A neutral Pd-on-Sb antisite defect (site 2 of 2) in Pd12GaSb3 (P4/mmm) (32-atom supercell) was studied in r2SCAN meta-GGA, where its mean outward shift of the defect site's first shell of neighbours equals -0.007 Å and its largest shift of a host atom equals 0.121 Å. A neutral V vacancy (next to 2 C and 4 N) in Ti4V3C2N5 (P-1) (28-atom cell, from the pure elements) was studied in r2SCAN+D3(BJ), where its formation energy equals 3.0 eV. Within DFT (PBEsol), a (110) slab of iron disilicide (FeSi2) (~8 Å thick, outermost Fe replaced by Cr) (remark: doubtful) is found to have a density of states within about 0.2 eV of the Fermi level of 0.583 states/eV per atom, a spin polarisation near the Fermi level of 12.10 % and a largest spin moment on one atom of 2.450 μB. Within rVV10, NbSn2S4Se2 (C2/m) is found to have a volume of 24 Å³ per atom. Within DFT (PBEsol), a MgSc3In(010) slab (Cmcm) (d_slab = 10.3 Å) is found to have a density of states within about 0.2 eV of the Fermi level of 1.677 states/eV per atom. Within PBEsol+SOC, NbCo (P63/mmc) is found to have a density of states within about 0.4 eV of the Fermi level of 1.213 states/eV per atom. The (100) surface of LaCuGa3 (I4mm) (6.4 Å film) was studied in DFT-LDA (remark: doubtful), where its density of states within about 0.2 eV of the Fermi level equals 0.509 states/eV per atom. Within N12, a substitutional Ni impurity at the Ga site (site 1 of 2) in Mg3Ga2Si3N8 (P-4) (1-in-4 replacement) (remark: doubtful: it includes the strain energy of another functional's geometry) is found to have a substitution energy of 3.6 eV. Within MVS, a neutral Ir vacancy defect (site 1 of 2) in HfMnIr2 (Pmmm) (32-atom supercell) is found to have a density of states within about 0.4 eV of the Fermi level of 0.279 states/eV per atom, a spin polarisation near the Fermi level of -11.40 %, a net spin moment of the cell of 1.206 μB and a largest spin moment on one atom of 4.037 μB. A neutral native Ti interstitial in HfTiSi (Pnma) (24-atom supercell) was studied in DFT-LDA, where its density of states within about 0.4 eV of the Fermi level equals 0.907 states/eV per atom. FeCo4Pt (P6/mmm) was studied in DFT (PBEsol), where its bulk modulus equals 233 GPa. a Cd4HgSeTe4(100) slab (Imm2) (d_slab = 9.1 Å) was studied in HSE06 hybrid DFT, where its surface energy equals 0.2 J/m². a L21 NbCo2Ga(110) slab (d_slab = 4.2 Å) was studied in HSE06 hybrid DFT, where its net magnetic moment equals 0.5 μB per atom. The (100) surface of SrPtAuSn2 (P4/nmm) (7.0 Å film) was studied in DFT (PBEsol) (remark: doubtful), where its density of states within about 0.2 eV of the Fermi level equals 0.540 states/eV per atom. Within SCAN, a neutral Nb-on-Mo antisite defect in ordered NbW0.5Mo0.5 (F-43m) (32-atom supercell) is found to have a density of states within about 0.4 eV of the Fermi level of 0.689 states/eV per atom. LaPt3Al2 (Cmcm) was studied in DFT (PBEsol), where its density of states within about 0.4 eV of the Fermi level equals 0.454 states/eV per atom. Within PBE0, Hf substituting for Al in inverse Heusler Mn2CoAl (F-43m) (1 in 8) (remark: doubtful: the moment doesn't fit the electron count, so bands are partly filled on this k-mesh) is found to have a theoretical gap between filled and empty levels of 0.000 eV, a net spin moment of the cell of 16.5 μB and a largest spin moment on one atom of 3.775 μB. Within PBEsol+SOC, a TaRh(100) slab (Pmma) (d_slab = 20.4 Å) is found to have a work function of 4.5 eV. Within r2SCAN+rVV10, the (010) facet of strontium disulfide (SrS2) (C2/c) (d_slab = 6.7 Å) is found to have an electron affinity of 2.6 eV. a Cr2RhN(11-20) slab (R3m) (d_slab = 5.4 Å) was studied in HSE06 hybrid DFT (remark: doubtful), where its theoretical band gap equals 0.0 eV. A substitutional Pb impurity at the Y site (site 1 of 2) in cubic yttrium sesquioxide (Ia-3) (1-in-16 replacement) was studied in SevenNet-0+D3(BJ) (machine-learned potential), where its substitution energy equals 6.9 eV. Si5CGe4 (I-4) was studied in WC, where its theoretical band gap equals 0.5 eV. Within DFT-LDA, an Y2ZnIn(110) slab (P4/mmm) (d_slab = 7.6 Å) (remark: doubtful: it includes the strain energy of another functional's geometry) is found to have a surface energy of 1.2 J/m². The (110) surface of BaAgInP2 (C2/m) (8.1 Å film) was studied in MS-B86bl, where its theoretical band gap equals 1.0 eV.